First-principles data

At the HSE12 level, the hexagonal Cs1 I3 V1 (10-10) surface (space group #194) (film thickness 13.8 Å) (remark: not the ground state) shows a net spin moment of 0.6 μ_B/atom.
At the optB86b-vdW level, the orthorhombic Bi1 Mo1 O4 (010) surface (space group #30) (film thickness 5.4 Å) shows a net spin moment of 0.0 μ_B/atom.
According to PBEsol, the rhombohedral Cs1 S2 Tm1 (11-20) surface (space group #166) (film thickness 4.0 Å) has a net spin moment of 0.5 μ_B/atom.
At the HSE06 level, monoclinic potassium tetrachloridoferrate(III) (space group #14) shows a net spin moment of 0.8 μ_B/atom.
According to r2SCAN+SOC, the tetragonal Al1 Co2 Si1 (110) surface (space group #123) (film thickness 3.8 Å) (remark: doubtful) has a net spin moment of 0.5 μ_B/atom.
According to BEEF-vdW, orthorhombic Au4 Co3 Sc2 (space group #69) has a net spin moment of 0.4 μ_B/atom.
At the HSE06 level, a (001) film of Cu1 Ni1 Te1 (about 12 Å thick, orientation given in the ordered crystal's axes, with manganese in place of the outermost copper) shows a net spin moment of 0.7 μ_B/atom.
At the LDA level, monoclinic Ir2 Mn2 Ni5 (space group #12) shows a net spin moment of 0.7 μ_B/atom.
At the PBEsol level, tetragonal Mn1 Pd6 Ti1 Zn8 (space group #139) (remark: doubtful) shows a net spin moment of 0.2 μ_B/atom.
According to WC, monoclinic B6 Mn1 V1 (space group #8) has a net spin moment of 0.1 μ_B/atom.
At the HSE06 level, a (001) film of Ir2 Rh1 (around 11 angstroms thick, outermost rhodium swapped out for cobalt) shows a net spin moment of 0.4 μ_B/atom.
At the HSE06 level, tetragonal Mn1 Ni2 Sc3 (space group #123) shows a net spin moment of 0.8 μ_B/atom.